DFT results

| formula | system | functional | remark | core-level Hf 4f7/2 binding energy (from the vacuum level of the adsorbate-free surface, calibrated to one measured line) [eV] |
|---|---|---|---|---|
| hydroxylated monoclinic HfO2(001), with 7.6 bridging OH per nm² | Hf atom (in C11H24HfN3; bonded to 3 N and 5 C, and to O of the surface) of reacted HfCp(NMe2)3 (turned into C11H24HfN3 (with H from the slab, on Hf and O)), coverage 0.95 per nm² | PBEsol ΔSCF on r2SCAN+rVV10 geometries | its lab check passed, but had no case like this; its calibration, in a metal, may not carry over; other products may be lower; less sure for a transition metal in a compound | 21.42 |